DFT results

## FeMn (#123)
PET-OMat-S (machine-learned potential) results
energy relative to the CuPt type structure: -37.49 meV/atom